DFT results

[r²SCAN with HSE06 band edges] SnHgCu2Se3S (space group No. 8), Fe_Sn (remark: further charges may be stable): (0/-) defect level above the top of the valence band = 0.06 eV, (0/-) defect level below the bottom of the conduction band = 0.35 eV
[r²SCAN+rVV10] BaTe3 (barium tritelluride) (space group No. 113), (201) slab, a half layer of Ba termination above 3 Te: surface energy = 0.51 J m⁻²
[r²SCAN with HSE06 band edges] YP5 (yttrium pentaphosphide) (space group No. 11), H_i, at the allowed chemical potentials that minimize its formation energy: energy of formation for net charge +1 with the electron chemical potential at the VBM = 0.59 eV, energy of formation for net charge 0 with the electron chemical potential at the VBM = 1.25 eV, energy of formation for net charge -1 with the electron chemical potential at the VBM = 2.41 eV
[r²SCAN] Nb3TiN4 (221) (space group No. 221), Nb2N2 termination above TiNbN2 and, on the other side, TiNbN2 termination above Nb2N2: surface energy averaged over both terminations = 2.39 J m⁻², tensile surface stress averaged over both faces and all in-plane directions = 0.2 N/m
[r²SCAN with HSE06 band edges] krieselite (Al2GeO4F2), Mg_Al, at the allowed chemical potentials that minimize its formation energy (remark: further charges may be stable): ΔHf (EF = E_VBM + Eg/2) = 0.53 eV
[r²SCAN+rVV10] LuO2H2Cl (space group No. 62): computed single-layer band gap = 4.90 eV
[r²SCAN+rVV10 with HSE06 band edges] 2H-WSe2 (space group P63/mmc), As on Se's site, in the growth that favours it most: energy of formation for net charge 0 with the electron chemical potential at the VBM = 0.91 eV, energy of formation for net charge -1 with the electron chemical potential at the VBM = 1.00 eV
[r²SCAN] rutile titanium dioxide, interstitial Na (Na_i) diffusion, +1 charge state (remark: this method missed its lab check): ΔEm ([0 0 1] direction) = 0.16 eV